r2SCAN-D4//ωB97X-D3(BJ) predicts that gaseous Ru(CH3)2Cl2 has an energy of the singlet state with respect to the triplet state of 21.0 kJ/mol.